First-principles data

Sn3CdS4 in Pm-3m, on the lattice of Sn3ZnS4 by DFT-LDA -> density of states within about 0.2 eV of the Fermi level 0.165 states/eV per atom, shear modulus (Hill average) 33.69 GPa, Young's modulus (Hill average) 88.73 GPa, elastic constant C11 185.8 GPa, elastic constant C12 28.20 GPa, elastic constant C44 17.48 GPa
Y2HgAl in P4/mmm, tetragonal by PET-OMat-S (machine-learned potential) -> shear modulus (Hill average) 31.60 GPa, Young's modulus (Hill average) 81.23 GPa, elastic constant C11 83.26 GPa, elastic constant C12 51.31 GPa, elastic constant C13 53.09 GPa, elastic constant C33 86.02 GPa
Ti4SnS10 in C2/m, +3.6% biaxial strain in the (001) plane by r2SCAN+D3(BJ) -> volume 21.1 Å³ per atom
MgHfPtZn in P4_2/mmc, tetragonal, +3.6% biaxial strain in the (001) plane by r2SCAN meta-GGA (remark: doubtful) -> energy relative to the unstrained cell 13.41 meV/atom
Ag9Zn2 in C2/m, monoclinic by r2SCAN meta-GGA -> volume 16.7 Å³ per atom
Li2BaCrO4 in I-42m, tetragonal by DFT (PBEsol) -> mean electron effective mass 1.33 electron masses
Zr5IrIn4 in P4/mmm, tetragonal by MS0 -> density of states within about 0.2 eV of the Fermi level 0.655 states/eV per atom
ScZrP2 in R-3m, rhombohedral by DFT (PBEsol) -> density 4.577 g/cm³, mean distance to the nearest neighbour 2.616 Å, lattice constant a 3.698 Å, lattice constant c 18.21 Å, mean distance from the Zr site to its 6 nearest neighbours 2.627 Å
Zn4O3S in I-42m by TASK -> hole mass (harmonic mean over directions) 0.751 m_e
Hf2ZrTiN4 in C2/m, monoclinic, +3% biaxial strain in the (100) plane by DFT (PBEsol) -> calculated band gap 0.00 eV
Zr2VTe4 in P-1, triclinic by r2SCAN meta-GGA -> formation energy -0.95 eV per atom
Ir4AgCu in Amm2, orthorhombic, +2.4% uniaxial strain along [010] by MACE-MPA-0 (machine-learned potential) -> volume 14.7 Å³ per atom
LiNaBi2Ti4O12 in Amm2, orthorhombic by HSE06 hybrid DFT -> volume 12.8 Å³ per atom
Pt7Ni in Fm-3m, cubic by PBEsol+SOC -> calculated band gap 0.00 eV
AlBiS in Pnma, orthorhombic by DFT (PBEsol) -> reflectance at 589 nm 34.27 %, refractive index at 589 nm 3.497, extinction coefficient at 589 nm 1.028, refractive index at 193 nm 1.355, extinction coefficient at 193 nm 2.020
KFeF6 in R-3, rhombohedral by WC -> largest spin moment on one atom 2.342 μB
HfAu8 in I4/mmm, tetragonal by MACE-MPA-0 (machine-learned potential) -> bulk modulus 132 GPa
C14H12N2O4 in P-1, triclinic by r2SCAN+D3(BJ) (remark: doubtful) -> hole mass (harmonic mean over directions) 3.736 m_e
Ti2Mo5Co in Pmmm by HSE06 hybrid DFT -> calculated band gap 0.00 eV
Nb3Cr2Mo4 in P-3m1, trigonal by r2SCAN meta-GGA -> bulk modulus 231 GPa
Al5InP2As4 in P3m1, trigonal, +2% uniaxial strain along [1-100], other dimensions held by TM -> hole mass (harmonic mean over directions) 0.307 m_e, uniaxial stress, positive in tension 2.636 GPa
CuInSn in R-3m by TM -> density of states within about 0.2 eV of the Fermi level 0.421 states/eV per atom
TlPbGeO3F in P-6m2, hexagonal, at 15 GPa by DFT-LDA -> volume 15.7 Å³ per atom
Ti6RhPd in Pm-3, cubic by DFT (PBEsol) -> volume 15.4 Å³ per atom